When neutral H at an interstitial site in W₃MoS₃Te₅ in P1 (24-atom cell, from the pure elements) is calculated with rVV10, the E_form is 0.7 eV. We ran r²SCAN on a neutral Sn-on-Au antisite (4-fold site) in Ba2Au3Zn4Sn in C222 (30-atom cell, from the pure elements) and found that its E_form is 0.1 eV. We ran r²SCAN on a neutral Fe-on-Mn antisite in Mn2Cr3FeO8 in R-3m (28-atom cell, from the pure elements) (remark: doubtful: the run may have ended in a false, metastable or unconverged electronic or spin state) and found that its E_form is 1.6 eV. We ran SCAN+rVV10 on a neutral Ni vacancy (4-fold site) in AgNi5Te8 in I-4m2 (28-atom cell, from the pure elements) (remark: doubtful: it includes the strain energy of another functional's geometry) and found that its E_form is 0.1 eV. We ran HSE06 on a neutral Pd-on-Zr antisite (site 2 of 2) in ZrPdAs in P63/mmc (36-atom cell, from the pure elements) (remark: doubtful: it includes the strain energy of another functional's geometry) and found that its E_form is 2.3 eV. We ran r2SCAN+SOC on a neutral Si vacancy defect (5-fold site) in Ba₂Al₄Si₃Ge in P-4m2 (30-atom cell, from the pure elements) (remark: doubtful: it includes the strain energy of another functional's geometry) and found that its E_form is 2.1 eV. We ran r²SCAN on a neutral Y antisite on the Sc site (site 1 of 3) in YScN₂ in C2 (36-atom cell, from the pure elements) and found that its E_form is 0.5 eV. When a neutral Zn vacancy defect (next to 4 S) in Cd₂Zn₂S₃Se in P2 (32-atom cell, from the pure elements) is calculated with PET-OMat-S (machine-learned potential), the E_form is 3.9 eV. When a neutral Sc antisite on the Te site in Sc₁₀Ge₃Te₃ in P-62m (32-atom cell, from the pure elements) is calculated with SevenNet-0 (machine-learned potential), the E_form is 2.5 eV. When a neutral N vacancy (5-fold site) in Mg3MnN3 in Cmcm (28-atom cell, from the pure elements) is calculated with GGA-PBEsol (remark: doubtful: it includes the strain energy of another functional's geometry), the E_form is 3.3 eV. We ran GGA-PBEsol on a neutral Sc antisite on the Ga site (site 2 of 3) in Sc₆InGa₅ in Immm (24-atom cell, from the pure elements) and found that its E_form is 0.9 eV. We ran PET-OMat-S (machine-learned potential) on a neutral Li interstitial in Sr2InTaO6 in C2/m (30-atom cell, from the pure elements) and found that its E_form is 0.9 eV. When neutral interstitial Se in Mo₃ReS₆Se₂ in Pmm2 (24-atom cell, from the pure elements) is calculated with r2SCAN+D3(BJ) (remark: doubtful: the cells may differ in a second way, such as a distortion that only some of them made, so their differences needn't come from the stated change), the E_form is 2.7 eV. We ran r²SCAN on a neutral N vacancy (site 5 of 5) in Hf3Zr3CN5 in Pmm2 (24-atom cell, from the pure elements) (remark: doubtful) and found that its E_form is 3.5 eV. When a neutral Ca vacancy defect in Ca₂Al₂Se₅ in P-3m1 (36-atom cell, from the pure elements) is calculated with HSE06+D3(BJ) (remark: doubtful: it includes the strain energy of another functional's geometry), the E_form is 7.4 eV. When a neutral Br vacancy defect in KSrBr₃ in R-3 (30-atom cell, from the pure elements) is calculated with GGA-PBEsol, the E_form is 4.2 eV.